DFT results

crystal & symmetry & theory & result \\
\hline
La$_{21}$Mn$_{8}$Si$_{7}$C$_{12}$ & No. 225 & r2SCAN & electrons per atom (filled shells, Si 3p) 3.2; band centre from the Fermi level (filled shells, Si 3p) -1.30 eV; electrons per atom (filled shells, C 2p) 3.2; band centre from the Fermi level (filled shells, C 2p) -3.11 eV \\
SrAg$_{6}$In$_{4}$ & No. 174 & r2SCAN & electrons per atom (filled shells, Ag 4d) 9.8; band centre from the Fermi level (filled shells, Ag 4d) -5.13 eV; electrons per atom (filled shells, In 5s) 1.4; band centre from the Fermi level (filled shells, In 5s) -5.52 eV; electrons per atom (filled shells, In 5p) 2.5; band centre from the Fermi level (filled shells, In 5p) -2.77 eV \\
Mn4Rh5Zn & P4/mmm & r2SCAN & electrons per atom (filled shells, Mn 3d) 5.5; band centre from the Fermi level (filled shells, Mn 3d) -2.62 eV; electrons per atom (filled shells, Rh 4d) 8.5; band centre from the Fermi level (filled shells, Rh 4d) -2.48 eV; electrons per atom (filled shells, Zn 3d) 10; band centre from the Fermi level (filled shells, Zn 3d) -6.92 eV \\
NaLuS$_{2}$ & No. 166 & r2SCAN & electrons per atom (filled shells, Lu 5d) 1.9; electrons per atom (filled shells, Lu 4f) 14; band centre from the valence band top (filled shells, Lu 4f) -3.63 eV; electrons per atom (filled shells, S 3p) 4.9; band centre from the valence band top (filled shells, S 3p) -1.80 eV \\
C$_{6}$H$_{4}$ClCu$_{2}$N$_{5}$ & No. 9 & r2SCAN+rVV10 & electrons per atom (filled shells, H 1s) 0.6; band centre from the valence band top (filled shells, H 1s) -7.10 eV; electrons per atom (filled shells, Cl 3p) 5.7; band centre from the valence band top (filled shells, Cl 3p) -3.48 eV \\
Ca$_{2}$ZnAl & No. 123 & r2SCAN & electrons per atom (filled shells, Zn 3d) 10; band centre from the Fermi level (filled shells, Zn 3d) -7.16 eV; electrons per atom (filled shells, Al 3p) 2.9; band centre from the Fermi level (filled shells, Al 3p) -1.36 eV \\
Ac$_{6}$NpO$_{12}$ & No. 148 & r2SCAN+U & electrons per atom (filled shells, Ac 6d) 1.1; band centre from the valence band top (filled shells, Ac 6d) -1.75 eV; electrons per atom (filled shells, Ac 5f) 0.4; band centre from the valence band top (filled shells, Ac 5f) -1.14 eV; electrons per atom (filled shells, Np 6d) 1.6; band centre from the valence band top (filled shells, Np 6d) -3.03 eV \\
C4H8CdF4MoN2O4 & P3221 & r2SCAN+rVV10 & electrons per atom (filled shells, F 2p) 5.6; band centre from the valence band top (filled shells, F 2p) -3.34 eV \\
ScGaSi & No. 63 & r2SCAN & electrons per atom (filled shells, Si 3p) 2.9; band centre from the Fermi level (filled shells, Si 3p) -3.31 eV \\
ZrNiAl$_{2}$ & No. 166 & r2SCAN & electrons per atom (filled shells, Zr 4d) 3.1; band centre from the Fermi level (filled shells, Zr 4d) -1.75 eV; electrons per atom (filled shells, Ni 3d) 8.9; band centre from the Fermi level (filled shells, Ni 3d) -2.08 eV; electrons per atom (filled shells, Al 3p) 2.4; band centre from the Fermi level (filled shells, Al 3p) -3.38 eV \\
Rb2Mg2HF5 & P4/mmm & r2SCAN & electrons per atom (filled shells, Rb 4p) 6.0; band centre from the valence band top (filled shells, Rb 4p) -8.78 eV; electrons per atom (filled shells, H 1s) 1.7; band centre from the valence band top (filled shells, H 1s) -0.41 eV; electrons per atom (filled shells, F 2p) 5.8; band centre from the valence band top (filled shells, F 2p) -3.56 eV \\
BaPd$_{2}$In$_{2}$Ga & No. 123 & r2SCAN & electrons per atom (filled shells, Ba 5p) 5.9; band centre from the Fermi level (filled shells, Ba 5p) -14.00 eV; electrons per atom (filled shells, Pd 4d) 9.3; band centre from the Fermi level (filled shells, Pd 4d) -3.28 eV; electrons per atom (filled shells, In 5s) 1.3; band centre from the Fermi level (filled shells, In 5s) -5.41 eV \\
Y$_{2}$FeAlC & No. 123 & r2SCAN & electrons per atom (filled shells, C 2p) 3.4; band centre from the Fermi level (filled shells, C 2p) -2.98 eV \\
La$_{2}$Rh$_{2}$Ga & No. 71 & r2SCAN & electrons per atom (filled shells, La 5d) 2.1; band centre from the Fermi level (filled shells, La 5d) -2.29 eV; electrons per atom (filled shells, La 4f) 0.2; band centre from the Fermi level (filled shells, La 4f) -1.79 eV; electrons per atom (filled shells, Rh 4d) 8.3; band centre from the Fermi level (filled shells, Rh 4d) -2.37 eV \\
AgPdCl$_{2}$F$_{4}$ & No. 2 & r2SCAN & electrons per atom (filled shells, Ag 4d) 9.4; band centre from the Fermi level (filled shells, Ag 4d) -2.80 eV; electrons per atom (filled shells, Pd 4d) 7.8; band centre from the Fermi level (filled shells, Pd 4d) -3.99 eV; electrons per atom (filled shells, Cl 3p) 5.2; band centre from the Fermi level (filled shells, Cl 3p) -2.56 eV \\
Ag2V2O7 & C2/m & r2SCAN & electrons per atom (filled shells, Ag 4d) 9.3; band centre from the valence band top (filled shells, Ag 4d) -2.86 eV; electrons per atom (filled shells, V 3d) 2.9; band centre from the valence band top (filled shells, V 3d) -3.74 eV; electrons per atom (filled shells, O 2p) 4.8; band centre from the valence band top (filled shells, O 2p) -2.96 eV \\